Formula	Space group	System	Functional	Remark	Result
diamond(111), with one H on each top C atom	-	etch step (*C)3CH + OH(g) → (*C)3C• + H2O(g) (OH• taking H), 0.88 nm² cell	ωB97M-V//r²SCAN+rVV10 with a CCSD(T) cluster correction	not checked against measurements	reaction energy from the separated reactants to the separated products -0.72 eV; final-state energy before desorption, relative to the separated reactants -1.01 eV; desorption energy of the gaseous reaction product 0.29 eV
amorphous 2:3:1 indium-gallium-zinc oxide	-	Ga atom (neighbours O at 1.82, 1.83, 1.83 and 1.89 Å; nearest metal Ga at 3.31 Å; 2.41 Å from the defect) at interstitial H (charge +1; as a hydroxyl; nearest metals Ga at 2.4 Å, Ga at 2.5 Å, Ga at 3.2 Å, Ga at 3.2 Å and In at 3.5 Å)	HSE06 on r²SCAN geometries	such values missed their lab check; a learned potential made the glass; includes a lasting rearrangement of the glass	⁷¹Ga quadrupolar coupling constant C_Q 11.9 MHz; EFG asymmetry parameter η 0.62
antiparallel bilayer of CdI2-type ZnBr2 on ZrS2 in AbC CbA stacking	-	stacking listed bottom to top, anions in uppercase, layers strained to a common in-plane lattice constant	rev-vdW-DF2	not checked against measurements	electrostatic potential difference (vacuum above minus vacuum below) 121.1 mV
clean Ir(111) surface	-	band of the rock of NH2 bonded to two Ir (2 modes per cell) at the reacting site after the step N2H4 → NH2* + NH2* (N2H4 dissociates at its N-N bond), 1.0 nm² per periodic cell	rev-vdW-DF2	not checked against measurements; the product may have lower forms	I$_{IR}$ per cell (E ⊥ surface) 0.0 km/mol
tetragonal (P42/nmc) Hf$_{0.75}$Zr$_{0.25}$O$_{2}$:Gd with Gd at a cation-site fraction of 6.25% and compensating V_O at an O-site fraction of 1.56%	-	zero stress, one Hf$_{23}$Zr$_{7}$Gd$_{2}$O$_{63}$ special quasirandom structure (SQS)	r²SCAN+rVV10	-	mean Born dynamical charge of Gd 4.03 e; mean Born dynamical charge of Hf 5.26 e; mean Born dynamical charge of Zr 5.38 e; mean Born dynamical charge of O -2.65 e
alpha-quartz silica	P3$_{2}$21, #154	defect pair of a carbon-for-silicon substitution and a sodium interstitial, charge 0, spin 1/2, about C1 symmetry, nucleus: Si with 4 O at 1.60 to 1.65 Å, 2.65 Å from the atom with the most spin	PBEsol on HSE06 geometries	-	spin-up minus spin-down electron count in the atom's Voronoi cell 0.005 electrons
amorphous 1:4:1 indium-gallium-zinc oxide	-	In atom (bonded to 6 O; 3.97 Å from the defect) at an O vacancy (charge 0; the missing O was bonded to 3 Ga; nearest metals Ga at 1.2 Å, Ga at 1.7 Å, Ga at 3.0 Å, Zn at 3.1 Å and Ga at 3.5 Å)	r2SCAN meta-GGA	not checked against measurements; a learned potential made the glass; with the core hole its sign may differ	In 1s XPS binding energy shift (initial-state approximation) referenced to the mean of all In sites in the defect-free film -0.03 eV; defect-induced initial-state shift in the In 1s binding energy of the same atom 0.04 eV
pristine GaN(10-10)	-	ordered monolayer of the sulfonic acid C6H6O3S (R-SO3H → RSO3* + H*, R = phenyl, H* on a surface anion)	rev-vdW-DF2	this kind of calculation missed its lab check	packing density with the lowest energy per molecule among 2.43, 3.04 and 4.06 3.04 molecules/nm²
CO/H$_{2}$S-precovered zinc-blende ZnS(110) (one H$_{2}$S per top Zn, 33% split into SH and H)	-	0.82 intact molecules per nm²	r²SCAN+rVV10	the surface is metastable, as it has a lower form	E$_{def}$,surf 0.00 eV; deformation energy of the adsorbate 0.00 eV; interaction energy (E$_{int}$) of the distorted fragments, adsorbate and surface -0.19 eV; change in nonlocal dispersion energy on adsorption -0.09 eV; zero-point energy change upon adsorption (ΔZPE) 0.02 eV; highest normal-mode wavenumber of the adsorbate in the harmonic approximation 2191 cm^-1
aqueous cleavage of the Si-O bond of Si(CH3)2-O in the ring Si(CH3)2O(SiH2O)3 (a cluster model of a low-k organosilicate) by F⁻	-	3 additional explicit H₂O, etchant at 1 mol L⁻¹, associative reaction path	ωB97M-V/SMD//B3LYP-D4	this method missed its lab check; the change with temperature is unreliable	Gibbs free energy of activation ΔG‡ at 80 °C for the greatest climb from the reactants or any previously reached minimum 90.2 kJ mol⁻¹; log10 of the per-bond transition state theory rate in s⁻¹ at 80 °C in 1 M etchant -0.5
Mo3Si	Pm-3n	Cl trapped at a vacancy of Si, Cl next to 12 Mo	PBEsol on rescaled r²SCAN geometries	not checked against measurements	ZPE-uncorrected E$_{bind}$(Cl_i–vacancy) with attraction taken as positive 6.24 eV; Cl–vacancy binding energy (relative to interstitial Cl, positive for attraction, with r2SCAN ZPE correction) 6.29 eV
beta-silicon carbide	-	magnesium-for-carbon substitution, neutral, off-site Mg, vacancy–interstitial-like, defect concentration 1×10²⁰ cm⁻³	r²SCAN + T-matrix and Boltzmann transport	this method missed its lab check; may not be converged in the phonon mesh	κ$_{L}$ at 200 K 268 W m⁻¹ K⁻¹; κ$_{L}$ at 400 K 147 W m⁻¹ K⁻¹; κ$_{L}$ at 600 K 106 W m⁻¹ K⁻¹
monoclinic HfO2	P21/c	N on O's site next to Ti on Hf's site, charge -1, on the O site with 4 Hf at 2.14 to 2.25 Å	r2SCAN meta-GGA	such values missed their lab check	ΔE$_{B}$(O 1s) w.r.t. perfect bulk (initial-state approx., 1 atom, 2.2 Å from defect center) -0.09 eV; initial-state O 1s core-level binding-energy shift relative to the perfect crystal (single atom 2.3 Å from the defect center, lower value of the 2 inequivalent sites at that distance) -0.44 eV; initial-state chemical shift of the oxygen 1s binding energy, referenced to the perfect lattice, for the atom with the higher value of 2 distinct kinds lying 2.3 Å from the centre of the defect -0.31 eV; ΔE$_{B}$(O 1s) w.r.t. perfect bulk (initial-state approx., 1 atom, 2.6 Å from defect center) -0.08 eV; ΔE$_{B}$(O 1s) w.r.t. perfect bulk (initial-state approx., 1 atom, 2.7 Å from defect center) -0.31 eV; ΔE$_{B}$(O 1s) w.r.t. perfect bulk (initial-state approx., 1 atom, 3.1 Å from defect center) -0.34 eV
c-indium oxide	-	defect pair of a titanium-for-indium substitution and a zinc-for-indium substitution, charge +1, spin 1/2, on the In site with 6 O at a mean 2.19 Å and the In site with 6 O at a mean 2.19 Å, about C1 symmetry, nucleus: O with 3 In at 2.16 to 2.26 Å, with the most spin	HSE06 hybrid DFT	a lower, rearranged state exists	¹⁷O principal hyperfine coupling constant (smallest in magnitude) 75.0 MHz; ¹⁷O principal hyperfine coupling constant (middle by magnitude) 75.5 MHz; oxygen-17 hyperfine interaction tensor eigenvalue farthest from zero -293 MHz; core-polarization contribution to the ¹⁷O isotropic hyperfine coupling constant 107 MHz
beta-gallium oxide	C2/m, #12	defect pair of a carbon-for-oxygen substitution and a hafnium-for-gallium substitution, charge -1, on the Ga site with 6 O at 1.94 to 2.08 Å and the O site with 4 Ga at 1.87 to 2.08 Å, atom: Hf with 5 O at 2.00 to 2.25 Å and 1 C at 2.10 Å, part of the defect	HSE06 ΔSCF on r²SCAN geometries	such values missed their lab check, which had only other elements; the frozen core may make Hf's shifts 10 to 20% too large	Hf 4f core-level shift with respect to Hf_Ga in the +1 charge state -1.95 eV
(2×1)-reconstructed Si(001) slab with the remaining surface sites capped by H atoms	-	reaction SnH3* + H* → SnH2* + H2(g) (elimination from an adsorbed fragment; the group's H leaves with the other site's H) at the two atoms of one dimer (Si-SnH3 and Si-H), A$_{cell}$ = 2.36 nm²	HSE06-D3(BJ)//r²SCAN+rVV10	not checked against measurements	reaction energy to the separated products, at the best site found 1.13 eV